{"formula": "orthorhombic Br4ClI3", "sg": "Imm2", "xc": "rev-vdW-DF2", "effective mass of electrons [m_0]": 0.94}
{"formula": "tetragonal Ag3Zr2", "sg": "P4/nmm", "xc": "PET-OMat-S (machine-learned potential)", "ΔH_f [eV per atom]": -0.1}
{"formula": "rhombohedral AsISr2(11-20) surface", "sg": "R-3m", "case": "4.6 Å thick layer", "xc": "HSE06", "E_vac − E_CBM [eV]": 2.1}
{"formula": "cubic BaO3Sn", "sg": "Pm-3m", "case": "Ru at the Sn position, 1 of 8 replaced", "xc": "LDA", "net spin magnetic moment per cell [Bohr magnetons]": 2.074, "maximum site-projected spin moment [Bohr magnetons]": 1.338}